Simulation summary

Calculations on a Zn atom (bonded to 4 O; 3.27 Å from the defect) at an O vacancy holding two H (charge +2; as one H on metal and a hydroxyl; the missing O was bonded to 4 Zn; nearest metals Zn at 1.9 Å, Zn at 1.9 Å, Zn at 2.1 Å, Zn at 3.2 Å and Zn at 3.4 Å) in a-In-Zn-O (cation ratio In:Zn = 1:3) with HSE06 on r²SCAN geometries (remark: such values missed their lab check; a learned potential made the glass; the sign means little, as η is near 1) yield an electric quadrupole interaction constant C_Q(⁶⁷Zn) of 13.0 MHz.

Calculations on a surface Hf atom (bonded to 3 O and 4 F, and to N of the adsorbate; 2.6 Å below the adsorbate-free surface's top heavy atom) beside intact adsorbed Hf(NMe2)4 on amorphous HfO2 with 6.7 F per nm² (coverage 0.84 per nm²) with r²SCAN on r²SCAN+rVV10 geometries (remark: one small patch, and a learned potential made the glass; the surface is metastable, as it has a lower form) yield a Bader atomic charge q(Hf) in the electronic ground state of 2.69 e and a Q_Bader of Hf (final state, incl. core-hole charge) of 2.81 e.